Calculated properties

IrFe3Ba2As4 in P4/nmm | r2SCAN+DMFT at 600 K with a fixed double counting, paramagnetic | DMFT-calculated electronic gap of the paramagnet 0.0 eV | maximum DMFT instantaneous local moment √⟨m_z²⟩ 2.64 μB | largest long-lived local moment along one axis in paramagnetic DMFT 2.34 μB
TiCaF4 in R-3m | r2SCAN+U | formation energy per atom -3.80 eV atom⁻¹
TaNbOs8 in Pm | r²SCAN | shear elastic modulus 194 GPa | Young's modulus of elasticity 493 GPa
CuAlMo2N4 in R-3m | r²SCAN | formation energy per atom -0.67 eV atom⁻¹
AgBF5 in P4/n | r2SCANh | calculated Eg 2.26 eV
InCoCuO4 in P21/c | r2SCAN+U | total magnetic moment per atom 0.00 Bohr magnetons per atom
Sc2CBr2 in P-3m1 | r²SCAN | theoretical density 4.21 g/cm^3 | formation energy with respect to competing phases -56 meV per atom | cohesive energy 5.17 eV atom⁻¹
TiCoLa2S5 in Pnma | r2SCAN+rVV10 | theoretical density 4.97 g/cm^3 | formation energy with respect to competing phases 23 meV per atom | cohesive energy 5.67 eV atom⁻¹
SnBeN2 in Pmc21 | r2SCAN+rVV10 | formation energy per atom -0.52 eV atom⁻¹
NbAgCs2Se4 in Fddd | HSEsol | formation energy per atom -1.07 eV atom⁻¹
In2Pd4Co2Hf2Sc3Sb3 in I-4m2 | r2SCAN+rVV10 | theoretical density 8.60 g/cm^3 | formation energy with respect to competing phases 158 meV per atom | cohesive energy 4.91 eV atom⁻¹ | N(EF) 0.32 per eV per atom
IrPt2O6 in P-31m | HSE | calculated minimum direct band gap 1.71 eV
NbTiAg2S4 in P3 | r2SCAN+rVV10 | mean atomic volume 18.6 A^3/atom
FeMnB in C2/m | the RPA on formation and cohesion (on r2SCAN's orbitals) | E_coh (RPA) 4.32 eV atom⁻¹
Sr5O4 in P4/nmm | r²SCAN (remark: the magnetic order is undecided) | maximum local magnetic moment 0.07 μB | Js 0.01 T | absolute spin polarisation at the Fermi level 25 %
SnTiMn2Ba4O11 in P42/mmc | HSE | calculated Eg 1.72 eV
ScLiGeS4 in Cmcm | HSE | calculated minimum direct band gap 1.16 eV
Ti3CrRu8GaGe3 in Pm-3m | r²SCAN | compression modulus 246 GPa
Ni3Cu2S4 in P21/c | r2SCAN+rVV10 | mean atomic volume 13.7 A^3/atom
AuCa4LiSi2 in I4/mcm, (301) surface | r²SCAN | workfunction 2.73 eV
Mn2Hf3MoN3 in P4/nmm | r²SCAN | theoretical density 11.37 g/cm^3 | formation energy with respect to competing phases 20 meV per atom | cohesive energy 6.34 eV atom⁻¹ | N(EF) 0.33 per eV per atom
NiFeB in Fmmm, start: r²SCAN | G₀W₀@r2SCAN | G0W0 quasiparticle weight at the Fermi level (r2SCAN starting point) 0.63 | G0W0 band narrowing at the Fermi level (r2SCAN starting point) 17 % | G0W0 occupied bandwidth (r2SCAN starting point) 13.64 eV
IrGd2O5 in P21 | r²SCAN | formation energy per atom -2.61 eV atom⁻¹
manganese(III) oxide (Mn2O3) in C2/c | r2SCAN+U | calculated minimum direct band gap 0.36 eV [experiment: Mn2O3 (ζ, perovskite, P-1): band gap = 0.45 eV (direct)]